6L MoS₂ with AbA-BcB-CaC-AbA-CaC-BcB stacking (registry given bottom first, anions in caps) was studied in r²SCAN+rVV10 (remark: not checked against measurements), where its fraction of the CBM probability density in layer 5 from the bottom equals 0.00 % and its fraction of the CBM probability density in layer 6 from the bottom equals 0.00 %.